Crystal  Space group  Case  Theory  Result
AlCuPt  No. 216  (110)-oriented surface, 10.2 Å film  r2SCAN+SOC  electronic DOS in a window of about ±0.2 eV centered on the Fermi energy 0.364 states/eV per atom
Y5Si3  No. 193  cadmium on the silicon site (Cd(Si)), 16.7% Cd  r2SCAN+rVV10+SOC  electronic DOS in a window of about ±0.4 eV centered on the Fermi energy 0.695 states/eV per atom
Pt9Ti2Zr  No. 164  -  EAM (force field)  Voigt–Reuss–Hill shear modulus 30.14 GPa; VRH-averaged elastic modulus E 85.82 GPa; max. Γ phonon freq. (computed cell) 230.9 cm-1; energy relative to the composition-weighted average of TiPt3 and ZrPt3 in their Pm-3m forms -2.601 meV/atom; VRH Poisson's ratio 0.423; polycrystalline longitudinal elastic wave velocity vl 3.687 km s⁻¹
InCuAgPd2  No. 160  neutral silver antisite on the indium site (Ag(In)), 35-atom cell  HSE06 hybrid DFT  electronic DOS in a window of about ±0.4 eV centered on the Fermi energy 0.345 states/eV per atom